Simulation summary

Formula; Space group; Method; Remark; Result
hexagonal AgLaSb; P63/mmc; DFT (PBEsol); -; "second-order elastic constant C44 48.98 GPa; ν_VRH 0.263; longitudinal wave velocity of the polycrystalline aggregate 3.931 km/s; transverse wave speed cT in a polycrystalline solid 2.229 km/s; Debye characteristic temperature from elastic data 249.1 K"
orthorhombic BiGa2Sr2; Cmmm; r2SCAN meta-GGA; -; longest Bi bond length in the first coordination shell 3.129 Å
tetragonal FeMo4Cr5; P4/mmm; SevenNet-l3i5 (machine-learned potential); without LO-TO splitting; highest Γ-point phonon frequency 274 cm⁻¹
NaTbTe2; R-3m; rMS-RPBEl; -; largest atomic spin magnetic moment 5.732 μB